Simulation summary

| Compound | Symmetry | Case | Theory | HSE06-D4 adsorption energy of CO [eV] |
|---|---|---|---|---|
| Al2Te2Se | Imm2 | (110) surface | the study of adsorption in HSE06+D4 (starting from r2SCAN+rVV10's structures) | -0.73 |